fergusonite LuNbO4: calculated and measured properties

### Static dielectric constant
| source | value | notes |
|---|---|---|
| experiment | 17.4 | ceramic, microwave frequency (GHz) |
| DFT (r2SCAN) | 20.05 | calculated |
| DFT (PBEsol) | 21.24 | calculated |
| hybrid DFT (HSE06) | 20 | calculated |